First-principles data

With r2SCAN meta-GGA, we obtain for Li2AgAl in Fm-3m an energy of formation of -0.12 eV per atom.
With PET-OMat-S (machine-learned potential), we obtain for Ti2PdSi3 in C222 an energy of formation of -0.50 eV per atom.
With SevenNet-0+D3(BJ) (machine-learned potential), we obtain for ScInO3 in C2/m an energy of formation of -2.60 eV per atom.
With DFT (PBE), we obtain for Sc2GaN3 in C2/m an energy of formation of -1.23 eV per atom.
Calculations on PdCuPtSn in F-43m with SevenNet-l3i5 (machine-learned potential) yield an energy of formation of -0.38 eV per atom.
Calculations on TiWO5 in Pmn21 with DFT (PBE) yield an energy of formation of -2.46 eV per atom.
With DFT (PBEsol), we obtain for NbMnSi in P-62m an energy of formation of -0.62 eV per atom.
With SevenNet-0 (machine-learned potential), we obtain for a sheet of GeSe2 an energy of formation of -0.24 eV per atom.
Calculations on Al3PAsSb in P3m1 with DFT (PBE) yield an energy of formation of -0.37 eV per atom.
With DFT (PBEsol), we obtain for GaAlO3 in R3c an energy of formation of -2.47 eV per atom.
With DFT (PBE), we obtain for Ba3ZnP2Te in P4/mmm an energy of formation of -1.12 eV per atom.
With DFT (PBEsol), we obtain for PbGa4 in P4/nbm an energy of formation of 0.08 eV per atom.
With DFT (PBEsol), we obtain for ZrSiC2 in P63mc an energy of formation of 0.02 eV per atom.
Calculations on Ga4AlP5 in I-4 with DFT (PBEsol) yield an energy of formation of -0.44 eV per atom.
Calculations on ordered AlP0.5As0.5 in R3m with PET-OMAD-S (machine-learned potential) yield an energy of formation of -0.49 eV per atom.
With DFT (PBEsol), we obtain for 2H-SiC in P63mc (wurtzite input cell) an energy of formation of -0.27 eV per atom. As measured, SiC (phase not stated) has a formation enthalpy of -65.3 kJ/mol (298 K).
Calculations on Pb4NF4Cl in Cm with PET-MAD-S 1.6 (machine-learned potential) (remark: doubtful: it includes the strain energy of another functional's geometry) yield an energy of formation of -1.56 eV per atom.
With DFT (PBE), we obtain for Pb2ZnSe3 in P-3m1 an energy of formation of -0.47 eV per atom.
With SevenNet-l3i5+D3(BJ) (machine-learned potential), we obtain for AgCuI2 in P3m1 an energy of formation of -0.31 eV per atom.
Calculations on Si6C5Ge in P3m1 with rev-vdW-DF2 yield an energy of formation of -0.07 eV per atom.
With r2SCAN meta-GGA, we obtain for L12 Pt3Ag an energy of formation of 0.01 eV per atom.
Calculations on PbCdSSe in R3m with DFT (PBEsol) yield an energy of formation of -0.52 eV per atom.
With SevenNet-l3i5+D3(BJ) (machine-learned potential), we obtain for Cd3Hg4S4Se3 in R3m an energy of formation of -0.37 eV per atom.
Calculations on WReS2Se2 in P3m1 with TPSS (remark: doubtful: it includes the strain energy of another functional's geometry) yield an energy of formation of -0.39 eV per atom.
With PET-MAD-S 1.6 (machine-learned potential), we obtain for In6N5As in Cm an energy of formation of -0.05 eV per atom.
With vdW-DF, we obtain for Sn2C3 in R3m (remark: doubtful: it includes the strain energy of another functional's geometry) an energy of formation of 1.33 eV per atom.
With r2SCAN meta-GGA, we obtain for KBiZrTiO6 in Cm an energy of formation of -2.69 eV per atom.
Calculations on ScNbSe2Te2 in P-6m2 with DFT-LDA (remark: doubtful: it includes the strain energy of another functional's geometry) yield an energy of formation of -0.77 eV per atom.
Calculations on In5GaNAs5 in P3m1 with MACE-MPA-0 (machine-learned potential) yield an energy of formation of -0.05 eV per atom.
With optB88-vdW, we obtain for TiWTe8 in P422 an energy of formation of -0.13 eV per atom.
With r2SCAN meta-GGA, we obtain for K2OsI5Br in I4mm (remark: doubtful: it includes the strain energy of another functional's geometry) an energy of formation of -0.91 eV per atom.
Calculations on Mo5Ge3 in I4/mcm with DFT-LDA yield an energy of formation of -0.18 eV per atom.